{"compound": "(CH3)2NNH2 adsorbed on Mo(110) precovered with 10.7 NH per nm²", "system": "1.12 nm² cell", "method": "RPBE//rev-vdW-DF2", "remark": "the same calculation in rev-vdW-DF2 missed its lab check on clean surfaces; it binds differently on the clean surface", "adsorption energy relative to that on the clean surface (positive = destabilized) [eV]": 0.62}
{"compound": "CH3CHI on Ru(0001) with 1.3 hfac nm⁻² preadsorbed", "system": "1.59 nm² cell, hfac: hexafluoroacetylacetonate", "method": "r2SCAN+rVV10//rev-vdW-DF2", "remark": "the same calculation in rev-vdW-DF2 missed its lab check on clean surfaces; the clean surface's cell may differ in width", "adsorption energy relative to that on the clean surface (positive = destabilized) [eV]": -2.07}